First-principles data

With r2SCAN with spin–orbit coupling, we obtain for negative charge carriers (e⁻) in BaSrCaMgSi2O8 (space group P3m1) a thermopower S with 1e+18 carriers/cm³ at 900 K of -541 uV/K, a thermopower S with 1e+19 carriers/cm³ at 900 K of -345 uV/K, a thermopower S with 1e+20 carriers/cm³ at 900 K of -169 uV/K and a thermopower S with 1e+21 carriers/cm³ at 900 K of -99 uV/K.

With DFT-r2SCAN, we obtain for Ca2Pt2Ga (space group C2/c) a maximum phonon frequency of 241 cm⁻¹, a phonon band centre of 136 cm⁻¹, a Debye temperature θD from the average phonon frequency of 261 K, a maximum phonon gap of 0 cm⁻¹, an E_ZPE of 25.3 meV/atom and a constant-volume specific heat capacity at 298 K of 0.222 J/(g K).